Relaxed structures from a DFT study of Cu at the Σ9 (114)[1-10] symmetric tilt grain boundary in fcc Ir

They can include metastable forms and reference structures, such as a clean host or a free molecule. Learned potentials proposed many of the starting structures, and made any amorphous part.

A slab (CuIr199), relaxed in r2SCAN with the first 36 atoms held:
200
Lattice="10.8752 0 0 5.4376 11.5349 0 0 0 35.73" pbc="T T F"
Ir 2.04 4.224 15.573
Ir 4.759 4.224 15.573
Ir 7.477 4.224 15.573
Ir 10.196 4.224 15.573
Ir 6.118 8.422 16.151
Ir 8.837 8.422 16.151
Ir 11.555 8.422 16.151
Ir 14.274 8.422 16.151
Ir 2.04 1.862 16.715
Ir 4.759 1.862 16.715
Ir 7.477 1.862 16.715
Ir 10.196 1.862 16.715
Ir 4.759 6.303 17.214
Ir 7.477 6.303 17.214
Ir 10.196 6.303 17.214
Ir 12.915 6.303 17.214
Ir 4.759 9.906 17.844
Ir 7.477 9.906 17.844
Ir 10.196 9.906 17.844
Ir 12.915 9.906 17.844
Ir 3.399 4.138 17.882
Ir 6.118 4.138 17.882
Ir 8.837 4.138 17.882
Ir 11.555 4.138 17.882
Ir 0.68 0.536 18.513
Ir 3.399 0.536 18.513
Ir 6.118 0.536 18.513
Ir 8.837 0.536 18.513
Ir 6.118 7.629 19.012
Ir 8.837 7.629 19.012
Ir 11.555 7.629 19.012
Ir 14.274 7.629 19.012
Ir 2.04 2.655 19.575
Ir 4.759 2.655 19.575
Ir 7.477 2.655 19.575
Ir 10.196 2.655 19.575
Ir 3.459 1.836 6.502
Ir 8.779 1.836 6.502
Ir 6.119 1.859 6.509
Cu 11.557 1.891 6.488
Ir 7.478 11.033 7.032
Ir 10.191 11.039 7.02
Ir 12.924 11.039 7.02
Ir 15.638 11.034 7.032
Ir 2.045 4.032 7.626
Ir 4.748 4.011 7.612
Ir 7.491 4.012 7.612
Ir 10.194 4.033 7.627
Ir 11.557 8.848 8.005
Ir 6.119 8.851 8.004
Ir 8.832 8.882 7.99
Ir 14.282 8.882 7.991
Ir 2.022 1.543 8.647
Ir 10.214 1.543 8.646
Ir 4.749 1.547 8.666
Ir 7.488 1.548 8.666
Ir 3.401 6.058 8.781
Ir 6.12 6.061 8.78
Ir 8.839 6.059 8.781
Ir 11.558 6.07 8.769
Ir 7.474 10.555 9.528
Ir 10.198 10.555 9.521
Ir 12.916 10.555 9.521
Ir 15.639 10.554 9.528
Ir 11.557 3.501 9.842
Ir 3.393 3.498 9.858
Ir 6.118 3.506 9.86
Ir 8.843 3.498 9.858
Ir 4.76 7.952 10.166
Ir 7.476 7.951 10.165
Ir 10.195 7.962 10.166
Ir 12.916 7.962 10.167
Ir 0.681 0.912 10.868
Ir 3.398 0.904 10.871
Ir 6.119 0.902 10.87
Ir 8.84 0.904 10.871
Ir 4.758 5.459 11.093
Ir 7.478 5.459 11.093
Ir 10.198 5.464 11.095
Ir 12.913 5.464 11.095
Ir 6.118 9.921 11.729
Ir 8.836 9.914 11.724
Ir 11.556 9.916 11.725
Ir 14.276 9.913 11.724
Ir 2.041 2.855 12.11
Ir 4.759 2.857 12.107
Ir 7.478 2.857 12.107
Ir 10.196 2.855 12.11
Ir 6.119 7.393 12.468
Ir 8.839 7.39 12.469
Ir 11.556 7.39 12.472
Ir 14.274 7.39 12.469
Ir 2.038 0.29 13.168
Ir 4.752 0.292 13.156
Ir 7.486 0.292 13.156
Ir 10.2 0.291 13.168
Ir 3.398 4.802 13.338
Ir 6.118 4.799 13.339
Ir 8.837 4.802 13.338
Ir 11.556 4.799 13.34
Ir 4.758 9.323 14.006
Ir 7.479 9.323 14.006
Ir 10.197 9.327 14.006
Ir 12.915 9.327 14.007
Ir 3.399 2.228 14.401
Ir 6.118 2.225 14.398
Ir 8.838 2.228 14.401
Ir 11.556 2.228 14.403
Ir 4.759 6.698 14.642
Ir 7.477 6.698 14.642
Ir 10.197 6.7 14.642
Ir 12.914 6.7 14.642
Ir 6.117 11.209 15.569
Ir 8.837 11.204 15.572
Ir 11.555 11.218 15.556
Ir 14.272 11.204 15.572
Ir 4.758 5.439 20.16
Ir 7.477 5.439 20.16
Ir 10.195 5.439 20.161
Ir 12.914 5.439 20.16
Ir 6.117 9.987 20.154
Ir 8.836 9.987 20.154
Ir 11.555 9.986 20.154
Ir 14.274 9.987 20.154
Ir 0.68 0.93 21.085
Ir 3.399 0.93 21.085
Ir 6.118 0.93 21.085
Ir 8.837 0.93 21.085
Ir 4.759 7.993 21.326
Ir 7.478 7.993 21.326
Ir 10.197 7.993 21.326
Ir 12.915 7.992 21.326
Ir 3.4 3.554 21.722
Ir 6.118 3.555 21.722
Ir 8.837 3.554 21.722
Ir 11.556 3.554 21.722
Ir 7.477 10.566 22.386
Ir 10.196 10.567 22.387
Ir 12.915 10.567 22.387
Ir 15.633 10.566 22.386
Ir 3.4 6.055 22.559
Ir 6.119 6.055 22.56
Ir 8.838 6.055 22.56
Ir 11.556 6.055 22.56
Ir 2.04 1.621 23.258
Ir 4.759 1.621 23.258
Ir 7.478 1.621 23.258
Ir 10.197 1.621 23.258
Ir 6.118 8.621 23.618
Ir 8.837 8.621 23.618
Ir 11.556 8.621 23.618
Ir 14.275 8.621 23.618
Ir 2.04 4.145 24.004
Ir 4.759 4.145 24.004
Ir 7.478 4.145 24.004
Ir 10.197 4.145 24.004
Ir 6.118 11.227 24.632
Ir 8.837 11.227 24.632
Ir 11.556 11.227 24.632
Ir 14.275 11.227 24.632
Ir 4.76 6.668 24.853
Ir 7.478 6.668 24.853
Ir 10.197 6.668 24.853
Ir 12.916 6.668 24.853
Ir 3.399 2.189 25.564
Ir 6.118 2.189 25.564
Ir 8.837 2.189 25.564
Ir 11.556 2.189 25.564
Ir 4.759 9.273 25.868
Ir 7.478 9.273 25.868
Ir 10.197 9.273 25.868
Ir 12.916 9.273 25.868
Ir 3.401 4.786 26.21
Ir 6.119 4.786 26.21
Ir 8.838 4.786 26.21
Ir 11.557 4.786 26.21
Ir 2.042 0.29 26.946
Ir 4.761 0.29 26.946
Ir 7.479 0.29 26.946
Ir 10.198 0.29 26.946
Ir 6.119 7.313 27.065
Ir 8.837 7.313 27.065
Ir 11.556 7.313 27.065
Ir 14.275 7.313 27.065
Ir 2.041 3.092 27.73
Ir 4.76 3.092 27.729
Ir 7.479 3.092 27.729
Ir 10.197 3.092 27.729
Ir 6.119 9.776 28.119
Ir 8.838 9.776 28.119
Ir 11.557 9.776 28.119
Ir 14.276 9.776 28.119
Ir 3.401 5.277 28.711
Ir 6.12 5.277 28.711
Ir 8.839 5.277 28.711
Ir 11.558 5.277 28.711
Ir 4.76 7.607 29.228
Ir 7.479 7.607 29.228
Ir 10.198 7.608 29.228
Ir 12.916 7.607 29.228

A slab (CuIr199), relaxed in r2SCAN with the first 36 atoms held:
200
Lattice="10.8752 0 0 5.4376 11.5349 0 0 0 35.73" pbc="T T F"
Ir 2.04 4.224 15.573
Ir 4.759 4.224 15.573
Ir 7.477 4.224 15.573
Ir 10.196 4.224 15.573
Ir 6.118 8.422 16.151
Ir 8.837 8.422 16.151
Ir 11.555 8.422 16.151
Ir 14.274 8.422 16.151
Ir 2.04 1.862 16.715
Ir 4.759 1.862 16.715
Ir 7.477 1.862 16.715
Ir 10.196 1.862 16.715
Ir 4.759 6.303 17.214
Ir 7.477 6.303 17.214
Ir 10.196 6.303 17.214
Ir 12.915 6.303 17.214
Ir 4.759 9.906 17.844
Ir 7.477 9.906 17.844
Ir 10.196 9.906 17.844
Ir 12.915 9.906 17.844
Ir 3.399 4.138 17.882
Ir 6.118 4.138 17.882
Ir 8.837 4.138 17.882
Ir 11.555 4.138 17.882
Ir 0.68 0.536 18.513
Ir 3.399 0.536 18.513
Ir 6.118 0.536 18.513
Ir 8.837 0.536 18.513
Ir 6.118 7.629 19.012
Ir 8.837 7.629 19.012
Ir 11.555 7.629 19.012
Ir 14.274 7.629 19.012
Ir 2.04 2.655 19.575
Ir 4.759 2.655 19.575
Ir 7.477 2.655 19.575
Ir 10.196 2.655 19.575
Ir 3.401 1.842 6.499
Ir 6.12 1.842 6.499
Ir 8.838 1.842 6.499
Ir 11.557 1.842 6.499
Ir 7.48 11.047 7.015
Ir 10.198 11.047 7.015
Ir 12.917 11.047 7.015
Ir 15.636 11.047 7.015
Ir 2.041 4.011 7.608
Ir 4.76 4.011 7.608
Ir 7.479 4.011 7.608
Ir 10.198 4.011 7.608
Ir 6.119 8.862 7.997
Ir 8.838 8.862 7.997
Ir 11.557 8.862 7.997
Ir 14.276 8.862 7.997
Ir 2.041 1.547 8.662
Ir 4.759 1.547 8.662
Ir 7.478 1.547 8.662
Ir 10.197 1.547 8.662
Ir 3.401 6.059 8.78
Ir 6.12 6.06 8.78
Ir 8.839 6.059 8.78
Ir 11.558 6.059 8.78
Ir 7.479 10.556 9.517
Ir 10.198 10.556 9.517
Ir 12.916 10.556 9.517
Ir 15.635 10.556 9.517
Ir 3.4 3.507 9.859
Ir 6.119 3.507 9.859
Ir 8.838 3.507 9.859
Ir 11.556 3.507 9.859
Ir 4.759 7.958 10.163
Ir 7.478 7.958 10.163
Ir 10.196 7.958 10.163
Ir 12.915 7.958 10.163
Ir 0.681 0.902 10.874
Ir 3.4 0.902 10.874
Ir 6.119 0.902 10.874
Ir 8.838 0.902 10.874
Ir 4.759 5.462 11.094
Ir 7.478 5.462 11.094
Ir 10.196 5.462 11.094
Ir 12.915 5.462 11.094
Ir 6.119 9.915 11.723
Ir 8.837 9.915 11.723
Ir 11.556 9.915 11.723
Ir 14.275 9.915 11.723
Ir 2.041 2.855 12.109
Ir 4.759 2.855 12.109
Ir 7.478 2.855 12.108
Ir 10.197 2.855 12.109
Ir 6.119 7.39 12.468
Ir 8.837 7.39 12.468
Ir 11.556 7.39 12.468
Ir 14.275 7.39 12.468
Ir 2.041 0.29 13.168
Ir 4.76 0.29 13.168
Ir 7.478 0.29 13.168
Ir 10.197 0.29 13.168
Ir 3.399 4.8 13.339
Ir 6.118 4.8 13.339
Ir 8.837 4.8 13.339
Ir 11.556 4.801 13.339
Ir 4.759 9.323 14.005
Ir 7.478 9.323 14.005
Ir 10.197 9.323 14.005
Ir 12.916 9.324 14.005
Ir 3.4 2.228 14.401
Ir 6.118 2.228 14.401
Ir 8.837 2.228 14.401
Ir 11.556 2.228 14.401
Ir 4.759 6.699 14.641
Ir 7.478 6.699 14.641
Ir 10.196 6.699 14.641
Ir 12.915 6.699 14.641
Ir 6.117 11.207 15.567
Ir 8.836 11.207 15.566
Ir 11.555 11.208 15.568
Ir 14.274 11.208 15.565
Ir 4.758 5.439 20.164
Ir 7.477 5.44 20.165
Ir 10.196 5.437 20.161
Ir 12.914 5.438 20.162
Ir 6.118 9.985 20.153
Ir 8.836 9.986 20.152
Ir 11.555 9.986 20.153
Ir 14.274 9.987 20.152
Ir 0.68 0.929 21.084
Ir 3.398 0.929 21.084
Ir 6.118 0.93 21.084
Ir 8.838 0.929 21.084
Ir 4.756 7.997 21.335
Ir 7.481 7.997 21.335
Ir 10.197 7.992 21.325
Ir 12.914 7.992 21.325
Ir 3.4 3.551 21.722
Ir 6.119 3.556 21.722
Ir 8.837 3.552 21.722
Ir 11.556 3.554 21.725
Ir 7.477 10.569 22.388
Ir 10.197 10.565 22.385
Ir 12.914 10.565 22.385
Ir 15.634 10.569 22.388
Ir 3.397 6.051 22.555
Ir 6.119 6.056 22.561
Ir 8.84 6.051 22.556
Ir 11.556 6.059 22.562
Ir 2.038 1.62 23.253
Ir 4.76 1.62 23.256
Ir 7.477 1.619 23.255
Ir 10.199 1.62 23.253
Ir 6.119 8.624 23.625
Ir 8.835 8.62 23.613
Ir 11.556 8.623 23.622
Ir 14.277 8.62 23.614
Ir 2.044 4.139 24.008
Ir 4.758 4.148 24
Ir 7.479 4.147 24.001
Ir 10.193 4.139 24.008
Ir 6.118 11.229 24.636
Ir 8.838 11.225 24.631
Ir 11.555 11.221 24.64
Ir 14.274 11.225 24.631
Ir 4.758 6.671 24.852
Ir 7.48 6.671 24.852
Ir 10.201 6.668 24.852
Ir 12.913 6.667 24.852
Ir 3.404 2.183 25.568
Ir 6.118 2.192 25.562
Ir 8.832 2.184 25.567
Ir 11.555 2.211 25.562
Ir 4.75 9.273 25.863
Ir 7.486 9.272 25.863
Ir 10.211 9.27 25.885
Ir 12.902 9.27 25.885
Ir 3.399 4.786 26.212
Ir 6.119 4.791 26.204
Ir 8.839 4.786 26.212
Ir 11.557 4.782 26.209
Ir 2.052 0.289 26.943
Ir 4.753 0.298 26.905
Ir 7.487 0.298 26.904
Ir 10.189 0.289 26.943
Ir 6.119 7.312 27.062
Ir 8.848 7.319 27.06
Ir 11.556 7.328 27.074
Ir 14.264 7.319 27.06
Ir 2.045 3.088 27.727
Ir 4.765 3.105 27.731
Ir 7.473 3.104 27.731
Ir 10.193 3.089 27.727
Ir 6.12 9.783 28.114
Ir 8.807 9.761 28.116
Ir 14.307 9.761 28.115
Cu 11.557 9.831 28.193
Ir 3.402 5.286 28.718
Ir 6.12 5.276 28.707
Ir 8.838 5.286 28.718
Ir 11.558 5.272 28.706
Ir 4.758 7.612 29.226
Ir 7.48 7.614 29.226
Ir 10.198 7.567 29.226
Ir 12.915 7.567 29.226
